1. interstitial H near the Si(111)/SiO2 interface, distance to interface 1 = 3.4 Å, in a-SiO2, CN(O) = 1 at q = +1, CN(Si) = 1 at q = -1: HISS (remark: one site in one model; shallow levels aren't counted) charge state stable for all Fermi levels in the Si band gap 1 e
2. a Si dangling bond (backed by two Si and one O) with added NH2 near the interface of La-doped HfO2/SiO2 on Si(001), 0.4 Å into the Si from interface 4, the lower (001) face of Si against SiO2: r2SCAN (remark: one site in one model; shallow levels aren't counted; a lower structure may be missing; its depth differs with its charge) charge state stable for all Fermi levels in the Si band gap 0.00 e